{"formula": "InCo2Sb", "sg": "P-6m2", "xc": "r2SCAN", "density of states within about 0.2 eV of the Fermi level [states/eV per atom]": 0.542, "mean Fermi velocity [10⁵ m/s]": 5.309, "spin polarisation near the Fermi level [%]": -14.17, "largest spin moment on one atom [μB]": 1.282}